Simulation summary

r²SCAN+rVV10 run on a single Ir adatom at a B step (with a triangular microfacet) of Ir(111) finished: distance to the nearest Ir atom at the step's foot = 2.52 Å, Bader charge at the foot of the step = -0.08 e, absolute value of the Hirshfeld magnetic moment at the step's foot = 0.16 Bohr magnetons
PBEsol run on single Mo adatom on a coherently strained Ir bilayer on a substrate of Rh(111) (remark: the added element's arrangement is assumed) finished: shortest adatom–Ir bond length at the saddle point of the hop with the lowest activation energy = 2.29 Å, vertical distance above the clean surface's outermost atom at the saddle of the minimum-barrier hop = 1.83 Å, net Bader charge at the saddle point of the lowest-energy hopping path = 0.75 e, magnitude of the adatom's Hirshfeld spin moment at the transition state of the lowest-barrier hop = 0.00 Bohr magnetons
r²SCAN+rVV10 run on single Cu adatom on a coherently strained Ir bilayer on a substrate of Ru(0001) (remark: the program warned about an electronic state; the added element's arrangement is assumed) finished: d_min(adatom–Ir) at the lowest-energy adsorption site = 2.48 Å, vertical adatom height in the most favourable adsorption site, referenced to the clean surface's outermost atom = 1.92 Å, net atomic charge from Bader analysis at the most stable site = 0.32 e, adatom spin moment magnitude (Hirshfeld) at the preferred adsorption site = 0.00 Bohr magnetons, hcp-site energy referenced to the fcc site = 0.019 eV
r²SCAN+rVV10 run on single Mo adatom on the Cu_0.75Ir_0.25 top layer of Cu(111) (remark: the adatom is metastable, as it's lower once it enters or rearranges the surface; the added element's arrangement is assumed) finished: d_min(adatom–Ir) at the lowest-energy adsorption site = 2.31 Å, vertical adatom height in the most favourable adsorption site, referenced to the clean surface's outermost atom = 1.94 Å, net atomic charge from Bader analysis at the most stable site = 0.56 e, adatom spin moment magnitude (Hirshfeld) at the preferred adsorption site = 3.12 Bohr magnetons